Formula  Space group  System  Method  Remark  Result
alpha-quartz silica  -  (Li_i–C_O) defect complex, charge -1, atom: O with 1 Si at 1.55 Å and 1 Li at 1.76 Å, 1.8 Å from the defect  r²SCAN ΔSCF  such values missed their lab check  core-level O 1s binding-energy shift (relative to the perfect crystal) -3.94 eV; initial-state part of the O 1s shift (relative to the perfect crystal) -3.59 eV; final-state (screening) part of the O 1s shift (relative to the perfect crystal) -0.35 eV
Au  Fm-3m  in shear on (111) along [1-10], other stresses relaxed  RPBE  so low a stress is rough, and there may be a later peak  true shear stress (at 1.4% shear strain) 0.16 GPa; true shear stress (at 3.5% shear strain) 0.38 GPa; true shear stress (at 5.2% shear strain) 0.51 GPa; true shear stress (at 6.1% shear strain) 0.55 GPa; true shear stress (at 7% shear strain) 0.58 GPa; true shear stress (at 8.8% shear strain) 0.60 GPa
hydroxylated bixbyite In2O3(111), with 3.4 bridging OH per nm²  -  N atom (in C12H33HfN4; bonded to H, 2 C and Hf; donating an H bond to O) of reacted Hf(NEtMe)4 (turned into C12H33HfN4 (with H from the slab, on O)), coverage 0.56 per nm²  r²SCAN on r²SCAN+rVV10 geometries  other products may be lower  Bader charge of N (ground state) -1.24 e; Bader charge of N (with the core hole, counting its charge) -1.23 e; adsorbate's gain of Bader electrons with the core hole (which overstates the charge transfer) 0.14
CoCl2 adsorbed on (100)-oriented, Co/Si-terminated CoSi after prior adsorption of 8.5 Cl atoms per nm²  -  in-plane cell area 1.17 nm²  rev-vdW-DF2  the surface itself rearranges; the layer rearranges into a higher form than its reference, and a lower one may exist; an adsorbed state may be short-lived  shortest bond from adsorbate Co to surface Si 2.29 Å; shortest bond from adsorbate Co to surface Co 2.57 Å; shortest bond from adsorbate Cl to surface Co 2.17 Å; longest Co-Cl bond length within the adsorbate 2.21 Å
CCCHCHCO* → CHCHCC* + CO* on Ir(100)  -  -  r²SCAN+rVV10//rev-vdW-DF2  not checked against measurements  reaction energy (each species adsorbed separately) -1.01 eV
indium phosphide  -  (Va_In–S_P) defect complex, charge 0, spin 1, about Cs symmetry, nucleus: In with 4 P at 2.54 to 2.57 Å, 2.56 Å from the atom with the most spin, mean of 2 alike  DFT-HSE06  the ground state is unsure  net spin on the atom (in its Voronoi cell) 0.003 electrons; net s spin on the atom (in its PAW sphere) -0.004 electrons; net p spin on the atom (in its PAW sphere) -0.006 electrons; net d spin on the atom (in its PAW sphere) 0.009 electrons
unmodified tantalum (110)  -  ordered monolayer of the phosphonic acid C12H11O3P (R-PO(OH)2 → RPO3H* + ½ H2, R = biphenyl-4-yl), coverage 4.35 molecules nm⁻², 2 per surface cell  optB88-vdW on rev-vdW-DF2 geometries  not checked against measurements; noisy by about 0.05 eV  work function of the uncoated surface 4.99 eV
(01-12) surface of InF3  -  reaction In* + 3 F* + PEt3(g) → In vacancy + InF3(PEt3)(g) at a top In atom (originally bonded to 6 F), surface area of 1.17 nm² per cell  r²SCAN+rVV10  not checked against measurements  overall reaction energy per atom removed 3.13 eV